{"formula": "ordered In0.5Al0.5N", "sg": "I-42d", "case": "uniaxial strain ε = -0.5% along [001]", "lab value": "In0.5Al0.5N (alloy, wurtzite, P63mc): optical gap 2.56 eV (film, sputtered on sapphire, degenerate n-type 10^20-10^21 cm-3, Burstein-Moss shifted)", "xc": "revPBE0", "calculated direct band gap [eV]": 3.234}